First-principles data

CHCHCCO* → CHCHC* + CO* on Ru(10-15) by r²SCAN+rVV10//rev-vdW-DF2 (remark: not checked against measurements) -> reaction energy for separately adsorbed reactants and products -1.10 eV
surface step MoCl5* + H* ⟶ MoCl4* + HCl* on tetragonal MoSi2(112) terminated by Si by RPBE//rev-vdW-DF2 (remark: this method puts whole depositions too far uphill) -> reaction energy for separately adsorbed reactants and products 1.03 eV
H-covered GaP(001)-2×2, reaction H(g) + H* → H2(g) (abstraction by a radical) at a surface P atom, one H on each dimer, 1.18 nm² cell by rev-vdW-DF2//r²SCAN+rVV10 (remark: not checked against measurements) -> E_rxn (separated products vs. separated reactants) -1.41 eV
otherwise H-covered Si(110), reaction InCl3(g) → InCl2* + Cl* (dissociative adsorption) at two bonded surface atoms (bare Si and bare Si), 1.25 nm² cell by HSE06-D3(BJ)//r²SCAN+rVV10 with a ωB97M-V cluster correction (remark: not checked against measurements) -> energy change on going from the separated reactants to the product -3.21 eV
methylated a-SiO2 representing SiOCH, with surface densities of 2.8 nm⁻² for Si-CH3 and 1.4 nm⁻² for OH, reaction [CH2O3S]H* + RuO4 → [CH2O3S]ORuO2(OH)* at a full inhibitor layer of methanesulfonic acid (bound by MeSO3H + OH* → CH3SO3* + H2O; 0.7 per nm²), 1.45 nm² periodic slab model by HSE06-D3(BJ)//r²SCAN+rVV10 (remark: not checked against measurements; one patch of a glass that a learned potential made; the slab may have a lower form) -> reaction energy to the adsorbed products, relative to the separated reactants -1.65 eV
bond-breaking step that turns adsorbed CH2NH2 into adsorbed CH2NH plus hydrogen adatom on N/Ti-terminated TiN(100) by r²SCAN+rVV10//rev-vdW-DF2 (remark: not checked against measurements) -> reaction energy for separately adsorbed reactants and products 0.83 eV
amorphous SiN:H containing 20 at.% hydrogen (modeled as Si44N62H26), reaction Si-H + H2S → Si-SH + H2 of one molecule with one Si-H bond, one typical site, r(Si–H) = 1.48 Å, CN of attacked Si = 1 H + 3 N, CN of leaving H = 1 Si by rev-vdW-DF2 on r²SCAN+rVV10 geometries (remark: the same calculation in r2SCAN+rVV10 missed its lab check on reaction energies; the glass is a bond-switching model) -> energy change on reaction (starting from the free gas and the empty glass, by-product lost to the gas phase, negative if energetically favoured) -0.16 eV
MoOF(a) → MoF(a) + O(a) on the Mo(111) facet by r²SCAN+rVV10//rev-vdW-DF2 (remark: this method puts whole depositions too far uphill) -> reaction energy for separately adsorbed reactants and products 0.18 eV
breakdown of surface-bound Al(N(CH3)2)I2 into AlI2 and N(CH3)2 adsorbates on the aluminum-terminated (110) face of γ-phase TiAl by r²SCAN+rVV10//rev-vdW-DF2 (remark: this method puts whole depositions too far uphill; the slab's lower magnetic state isn't used) -> reaction energy for separately adsorbed reactants and products 0.29 eV
Si(CH3)2* → SiCH3* + CH3* on W(110) by optB88-vdW//rev-vdW-DF2 (remark: not checked against measurements) -> reaction energy for separately adsorbed reactants and products -0.92 eV
dissociation of Ta(NH)I2* into Ta(NH)I* and I* on N-terminated ε-TaN(10-11) by RPBE//rev-vdW-DF2 (remark: this method puts whole depositions too far uphill) -> reaction energy for separately adsorbed reactants and products -0.26 eV
a-Ta2O5 (4.7 OH/nm²), reaction Ru(PhEt)(Et-chd) → RuC8H12* + C8H10* (Ru(PhEt)(Et-chd) = (1-ethyl-1,4-cyclohexadiene)(ethylbenzene)ruthenium), 1.27 nm² periodic slab model by r²SCAN+rVV10 (remark: not checked against measurements; one patch of a glass that a learned potential made; the slab has a lower form) -> ΔE_r for forming the adsorbed products from the non-interacting reactants, with the surface annealed -0.42 eV
SiH2(CH3)2* → SiH2CH3* + CH3* on Co(0001) by r²SCAN+rVV10//rev-vdW-DF2 (remark: not checked against measurements) -> reaction energy for separately adsorbed reactants and products -1.52 eV
the reaction Ta(N(CH3)2)* + H* → Ta* + HN(CH3)2* on Si-terminated TaSi2(10-12) by RPBE//rev-vdW-DF2 (remark: this method puts whole depositions too far uphill) -> reaction energy for separately adsorbed reactants and products 1.18 eV
hydroxyl-terminated monoclinic-phase ZrO2(-111) carrying 4.5 bridging OH groups per nm², etch step *Zr + *OH + HBr(g) → *Zr-Br + H2O(g) (HBr turning OH into H2O), in-plane supercell area: 1.33 nm2 by r²SCAN+rVV10 (remark: not checked against measurements) -> reaction energy at infinite separation of both reactants and products -0.75 eV
4H-SiC(11-20) that is otherwise covered with H, reaction NH2* → NH* + H* (decomposition of an adsorbed fragment; the group's H moves to a surface C atom that is bonded to its site) at two bonded surface atoms (Si-NH2 and bare C), 1.07 nm² simulation cell by ωB97M-V//r²SCAN+rVV10 (remark: not checked against measurements) -> reaction energy (ΔE_rxn) 0.37 eV